Simulation summary

harmonic transition-state theory on r2SCAN+rVV10//rev-vdW-DF2 predicts that the reaction SiCl3OH* → SiCl3* + OH* on Si-terminated tetragonal WSi2(112) precovered with 12.9 O per nm² (1.24 nm² cell) (remark: the same calculation in rev-vdW-DF2 missed its lab check on clean surfaces' barriers; the surface itself rearranges; it may split as it lands; may include a further rebuilding of the surface; only an estimate, as no saddle converged) has a log10 of the forward rate constant in s⁻¹ (200 °C) of -6.4, a log10 of the forward rate constant in s⁻¹ (300 °C) of -2.9 and a log10 of the forward rate constant in s⁻¹ (400 °C) of -0.4.
HSE06 on r2SCAN geometries gives an O atom (bonded to 1 In, 1 Ga and 1 Zn; to 2 In, 1 Ga and 1 Zn without the defect; 2.54 Å from the defect) at an O vacancy with one H 4.0 Å away (charge -1; as H on metal; the missing O was bonded to 4 In; the metals nearest to the vacant site are In at 1.7 Å, In at 1.9 Å, In at 2.0 Å, Zn at 3.7 Å and Ga at 3.8 Å) in amorphous multicomponent oxide with In, Ga and Zn cations in a mole ratio of 4:1:1 (remark: such values missed their lab check; a learned potential made the glass; metals trap two of the electrons, and in HSE06 such forms are almost never as stable as charge +1) a quadrupole coupling C_Q of ¹⁷O of 4.89 MHz.
DFT-r2SCAN predicts that the (O_N–Sn_Ga) defect complex in GaN (gallium nitride) (charge 0, Cs symmetry) has a mean distance from O to 3 Ga neighbours (for the defect's O) of 1.903 Å and a net spin moment of 0 μB.
DFT-r2SCAN gives the 19 O atoms (those within 4 Å of the defect) at an O vacancy with one H 2.6 Å away (charge -1; as H on metal; the missing O was bonded to 1 In and 2 Ga; the metals nearest to the vacant site are Ga at 1.4 Å, In at 1.9 Å, Ga at 2.1 Å, Zn at 3.1 Å and Ga at 3.4 Å) in amorphous In-Ga-Zn oxide (In:Ga:Zn = 1:4:1) (remark: not checked against measurements; a learned potential made the glass; metals trap two of the electrons, and in HSE06 such forms are almost never as stable as charge +1; without the cell's charged background, about 0.2 eV higher per unit of positive charge) a mean initial-state O 1s binding-energy shift (relative to the same atoms without the defect) of -0.12 eV.